Computed values

Q: What does r2SCAN+U+rVV10 give for FeCrF7 [I4/m]?
A: The bulk modulus K is 49 GPa.